Fe3In2 [R-3m]
functional: r²SCAN
net magnetic moment μ: 1.49 μ_B/atom

Ca3(PO4)2 [R-3m]
functional: r²SCAN
net magnetic moment μ: 0.00 μ_B/atom

CdLi2Si [P6_3/mmc]
functional: r²SCAN
net magnetic moment μ: 0.00 μ_B/atom

CoTi15S32 [R3m]
functional: r²SCAN
net magnetic moment μ: 0.00 μ_B/atom

AlK2LiP2 [Ibam]
functional: HSE06+D3
net magnetic moment μ: 0.00 μ_B/atom

AuHf3N [Pm-3m]
functional: r²SCAN
net magnetic moment μ: 0.00 μ_B/atom

Co4Fe5 [I4/mmm]
functional: r²SCAN
net magnetic moment μ: 2.39 μ_B/atom

Ac5Ir2O12 [C2/m]
functional: r²SCAN
net magnetic moment μ: 0.00 μ_B/atom

Se4Ta3 [R-3]
functional: r²SCAN+rVV10
net magnetic moment μ: 0.00 μ_B/atom

Fe4Mn3 [I4/mmm]
functional: r²SCAN
remark: the magnetic order is undecided
net magnetic moment μ: 0.54 μ_B/atom

Bi2Mg2Sr [P-3m1]
functional: r²SCANh
net magnetic moment μ: 0.00 μ_B/atom

CdN2Si [Pna2_1]
functional: r²SCAN+rVV10
net magnetic moment μ: 0.00 μ_B/atom